Task: estimate the r2SCAN result for K2FeIO6 (Fm-3m, cubic).
Answer: density ρ 4.92 g/cm^3, energy relative to the most stable decomposition products 59 meV atom⁻¹ and cohesive energy E_c 3.66 eV/atom

Q: What does r2SCAN give for Li4Cr5O11 (C2/m, monoclinic)?
A: The density ρ is 4.20 g/cm^3, the cohesive energy E_c is 5.01 eV/atom and the DOS(E_F) is 0.312 per eV per atom.

Task: estimate the r2SCAN result for LuNi2Si2 (P4/nmm, tetragonal) (ISPIN = 1).
Answer: density ρ 8.19 g/cm^3, cohesive energy E_c 5.44 eV/atom and DOS(E_F) 0.471 per eV per atom

Task: estimate the r2SCAN result for CaFe2Se4 (Cccm, orthorhombic).
Answer: density ρ 4.57 g/cm^3 and cohesive energy E_c 3.99 eV/atom

Task: estimate the r2SCAN+U result for Li7Mo8O16 (Cm, monoclinic).
Answer: density ρ 5.41 g/cm^3 and energy relative to the most stable decomposition products 37 meV atom⁻¹

Q: What does r2SCAN give for Ba4Mo9S22 (P-1, triclinic)?
A: The density ρ is 4.53 g/cm^3, the energy relative to the most stable decomposition products is 48 meV atom⁻¹ and the cohesive energy E_c is 4.80 eV/atom.

Q: What does r2SCAN give for Tl2AgFeF6 (Fm-3m, cubic)?
A: The density ρ is 7.05 g/cm^3, the energy relative to the most stable decomposition products is -34 meV atom⁻¹ and the cohesive energy E_c is 3.80 eV/atom.

Q: What does PBE give for MgNiAl2 (Cmcm, orthorhombic)?
A: The density ρ is 3.57 g/cm^3, the cohesive energy E_c is 3.65 eV/atom and the DOS(E_F) is 0.35 per eV per atom.

Task: estimate the r2SCAN+rVV10 result for Fe2O2BrF (P21/m, monoclinic).
Answer: density ρ 4.41 g/cm^3, energy relative to the most stable decomposition products 51 meV atom⁻¹ and cohesive energy E_c 4.64 eV/atom

Q: What does r2SCAN give for chalcopyrite BeSnAs2 (I-42d, tetragonal)?
A: The density ρ is 5.18 g/cm^3, the energy relative to the most stable decomposition products is -73 meV atom⁻¹ and the cohesive energy E_c is 3.45 eV/atom.

Task: estimate the r2SCAN+rVV10 result for La4BiO4I (Pmmn, orthorhombic).
Answer: density ρ 6.97 g/cm^3, energy relative to the most stable decomposition products 14 meV atom⁻¹ and cohesive energy E_c 6.35 eV/atom

Task: estimate the r2SCAN+rVV10 result for CaCd2ZnPo4 (I-42m, tetragonal).
Answer: density ρ 6.38 g/cm^3 and cohesive energy E_c 2.56 eV/atom

Q: What does PBE give for Cs5CuO3 (P4/mmm, tetragonal)?
A: The density ρ is 4.70 g/cm^3, the energy relative to the most stable decomposition products is 66 meV atom⁻¹ and the cohesive energy E_c is 2.75 eV/atom.

Task: estimate the r2SCAN result for Lu2Ni2Al (Immm, orthorhombic).
Answer: density ρ 9.39 g/cm^3, energy relative to the most stable decomposition products -14 meV atom⁻¹, cohesive energy E_c 4.89 eV/atom and DOS(E_F) 0.53 per eV per atom

Q: What does r2SCAN give for FeIr3 (Pm-3m)?
A: The density ρ is 19.05 g/cm^3, the cohesive energy E_c is 6.59 eV/atom and the DOS(E_F) is 0.934 per eV per atom.
Experiment gives it a density of 19.3 g/cm³ (chengdeite, X-ray density).

Q: What does r2SCAN give for Mn3BC (Cmcm)?
A: The density ρ is 6.51 g/cm^3, the energy relative to the most stable decomposition products is 69 meV atom⁻¹, the cohesive energy E_c is 4.86 eV/atom and the DOS(E_F) is 0.47 per eV per atom.

Task: estimate the r2SCAN result for BaTeO3 (P21/m).
Answer: density ρ 5.54 g/cm^3, energy relative to the most stable decomposition products -31 meV atom⁻¹ and cohesive energy E_c 4.66 eV/atom

Task: estimate the PBE result for LiNiCrF6 (P42nm, tetragonal).
Answer: density ρ 3.86 g/cm^3 and cohesive energy E_c 4.36 eV/atom

Q: What does r2SCAN give for TiFeAs (F-43m, cubic)?
A: The density ρ is 6.47 g/cm^3, the cohesive energy E_c is 4.58 eV/atom and the DOS(E_F) is 0.359 per eV per atom.

Task: estimate the r2SCAN+U result for lithium iron(III) oxide (P63mc, hexagonal).
Answer: density ρ 4.27 g/cm^3 and energy relative to the most stable decomposition products 48 meV atom⁻¹
In the lab, LiFeO2 (cubic, Fm-3m) shows a density of 4.368 g/cm³ (single crystal).

Q: What does PBE give for YTa3Os2B4 (Pmmm, orthorhombic)?
A: The density ρ is 13.58 g/cm^3, the energy relative to the most stable decomposition products is 95 meV atom⁻¹, the cohesive energy E_c is 7.60 eV/atom and the DOS(E_F) is 0.42 per eV per atom.

Task: estimate the r2SCAN+U result for BaFeF6 (C2/m, monoclinic).
Answer: density ρ 4.55 g/cm^3 and energy relative to the most stable decomposition products -47 meV atom⁻¹

Q: What does r2SCAN+U give for Co2GeO4 (Fd-3m)?
A: The density ρ is 5.84 g/cm^3 and the energy relative to the most stable decomposition products is -15 meV atom⁻¹.

Q: What does r2SCAN give for Na2SiSe3 (Ama2, orthorhombic)?
A: The density ρ is 3.31 g/cm^3 and the cohesive energy E_c is 3.28 eV/atom.